DFT results

Task: estimate the r2SCAN with HSE06 band edges result for fluorine replacing oxygen in M'-yttrium orthotantalate (4g site at (0.25, 0.08, 0.6)) (remark: further charges may be stable).
Answer: free-to-bound emission linewidth at room temperature (hole capture in charge state 0) 0.66 eV